hexagonal Sc4CuC2S [P-6m2] was studied in DFT (r2SCAN), where its volume per atom equals 15.6 A^3/atom.

Within DFT (r2SCAN), tetragonal Hf5In2Al [I4/mmm] is found to have a volume per atom of 20.9 A^3/atom.

Within DFT (r2SCAN), CuGaGe13Si17 [Pm] is found to have a volume per atom of 21.1 A^3/atom.

Within DFT (r2SCAN), Ca5In2P6 [Pbam] is found to have a volume per atom of 23.4 A^3/atom.

Within DFT (r2SCAN), orthorhombic Mg2Pt3Cu [Cmmm] is found to have a volume per atom of 14.7 A^3/atom.

Ag6Zn2Al3 [R-3m] was studied in DFT (r2SCAN), where its volume per atom equals 16.3 A^3/atom.

Within DFT (r2SCAN), Mg3Pd3In [R-3m] is found to have a volume per atom of 18.1 A^3/atom.

Within DFT (r2SCAN), HfZrAs2Se2 [Imm2] is found to have a volume per atom of 20.4 A^3/atom.